Computed values

reaction MoCpCl* → Mo(Cp)* + Cl* on Mo(110) / optB88-vdW//rev-vdW-DF2 (remark: this method puts whole depositions too far uphill) / energy change of the surface reaction, each species adsorbed on its own: 0.07 eV
clean Ru(0001) surface, reaction Ru(dmpd)2 → C14H21Ru* + H* (by C-H scission; Ru(dmpd)2 = bis(2,4-dimethylpentadienyl)ruthenium) at a full inhibitor layer of bis(dimethylamino)dimethylsilane (bound by SiMe2(NMe2)2 → SiC6H17N2* + ½ H2; 1.9 per nm²), less one molecule per cell,, 1.57 nm² periodic slab model / rev-vdW-DF2//r²SCAN+rVV10 (remark: not checked against measurements; a spectator ligand has slipped on or left its metal; the inhibitors move aside, over an unknown barrier) / energy of the adsorbed products relative to the separated reactants: -0.76 eV
amorphous SiO2 with 4.1 OH per nm², reaction [C2H3O2]* + Mo(PhEt)2 → [C2H3O2]Mo(PhEt)* + PhEt (Mo(PhEt)2 = bis(ethylbenzene)molybdenum) at a full inhibitor layer of acetic acid (bound by AcOH + OH* → C2H3O2* + H2O; 3.4 per nm²), 1.45 nm² cell / HSE06-D3(BJ)//r²SCAN+rVV10 (remark: not checked against measurements; one patch of a glass that a learned potential made; the separated products may be too high; the slab has a lower form) / E(separated products) − E(separated reactants): 1.29 eV